LC-ωPBE-D3(BJ)/SMD//B3LYP-D4 run on the aqueous cleavage of the Ti-O bond of Ti(OH)3-OTi(OH)3 (a cluster model of TiO2) by HF2⁻, 2 further explicit waters, etchant at 1 mol/L, a path on which the metal first binds the new group (remark: this method missed its lab check; the change with temperature is unreliable; the metal has fewer neighbors than in many solids, so may react far more easily than its film; the metal may hold too few waters; ωB97M-V's barriers on metals are below measured ones; forms with a further bridge, which can be much lower, were left out) finished: lg(k/s⁻¹) per bond from Eyring theory at 80 °C and c(etchant) = 1 mol/L = 6.5